First-principles data

* tetragonal CuRh4Hf5(110) surface (space group P4/mmm, tetragonal), 9.2 Å thin film: HISS workfunction 4.06 eV
* orthorhombic Al2GaPdRh2Hf3(010) surface (space group Amm2, orthorhombic), 6.2 Å thin film: GGA-PBEsol workfunction 4.22 eV
* monoclinic PtSeTe(001) surface (space group P2_1/m, monoclinic), 13.6 Å thin film: GGA-PBEsol workfunction 4.86 eV
* cubic AgPd2Sb(110) surface (space group Fm-3m, cubic), 6.8 Å thin film: mBEEF workfunction 4.75 eV
* HfZr5In6 (space group Immm), (001) surface, 19.8 Å film: r²SCAN workfunction 3.90 eV
* Ta5S8, Mo atom occupying a Ta lattice site (site 1 of 3) in a sheet, sublattice concentration 1/10: vdW-DF-cx workfunction 5.93 eV
* BaScSi (space group P4/nmm), (100) surface, 11.9 Å film: GGA-PBEsol workfunction 2.95 eV
* Mg2ZnN2 (space group I4/mmm), (100) surface, 9.4 Å film: r²SCAN workfunction 3.56 eV